DFT results

Within rVV10, Ti4Te5S3 [Cm] is found to have an electronic density of states near the Fermi level (within about 0.4 eV) of 0.492 states/eV per atom.

Within r²SCAN+SOC, LuPdAl [Pnma] is found to have an electronic density of states near the Fermi level (within about 0.4 eV) of 0.429 states/eV per atom.

NbMo3Se6Te2 [P3m1] ((0001) biaxial strain, ε = +0.8%) was studied in HSE06+D3(BJ) (remark: doubtful: the average over energy may be far from the value at the Fermi level itself, and can even change the other way), where its electronic density of states near the Fermi level (within about 0.4 eV) equals 0.192 states/eV per atom.

triiron boride (Fe3B) [I-42m] ((001) biaxial strain, ε = +3%) was studied in HSE06, where its electronic density of states near the Fermi level (within about 0.4 eV) equals 0.317 states/eV per atom, its spin polarisation near the Fermi level equals -36.51 % and its highest spin moment of any atom equals 2.958 Bohr magnetons.

the Hf-Pd-Fe-Ga compound HfPdFeGa [I-4m2] (shear strain of +3.6% between the [001] and [110] directions) was studied in rev-vdW-DF2, where its electronic density of states near the Fermi level (within about 0.4 eV) equals 0.565 states/eV per atom and its highest spin moment of any atom equals 1.258 Bohr magnetons.

Fe2Au5Si (iron gold silicide) [Pbam] was studied in r²SCAN (remark: not the ground state), where its electronic density of states near the Fermi level (within about 0.4 eV) equals 0.485 states/eV per atom, its spin polarisation near the Fermi level equals -43.66 %, its G_H equals 23.75 GPa, its aggregate Young's modulus Y (VRH) equals 67.35 GPa, its highest spin moment of any atom equals 3.232 Bohr magnetons and its Poisson's ratio (Hill) equals 0.418.

the Sr-Pd-Au compound Sr4Pd2Au [R3m] (R3m configuration, 75% heteroatomic pairs) was studied in r²SCAN, where its electronic density of states near the Fermi level (within about 0.4 eV) equals 0.531 states/eV per atom and its energy relative to the R-3m ordering with 100% unlike pairs equals -4.015 meV/atom.

Ti3VCr2N2 (titanium vanadium chromium nitride) [P-3m1] was studied in MVS (remark: doubtful), where its electronic density of states near the Fermi level (within about 0.4 eV) equals 0.663 states/eV per atom, its spin polarisation near the Fermi level equals 19.30 % and its highest spin moment of any atom equals 3.295 Bohr magnetons.

Sb4Se3 [R-3m] was studied in rev-vdW-DF2, where its electronic density of states near the Fermi level (within about 0.4 eV) equals 0.138 states/eV per atom.

Within PBEsol, the Mn-Pt-Au compound Mn5Pt4Au [P4/mmm] (spin polarisation off) is found to have an electronic density of states near the Fermi level (within about 0.4 eV) of 1.745 states/eV per atom and a ΔE vs. FM start of 471.8 meV per Mn atom.

Within HSE06, Hf6Co4Cu5Au [Amm2] (at 8 GPa) is found to have an electronic density of states near the Fermi level (within about 0.4 eV) of 0.399 states/eV per atom.

Within HSE06, CrBiTe2 (chromium bismuth telluride) [R-3m] (under 4.5 GPa pressure) is found to have an electronic density of states near the Fermi level (within about 0.4 eV) of 0.242 states/eV per atom and a highest spin moment of any atom of 3.083 Bohr magnetons.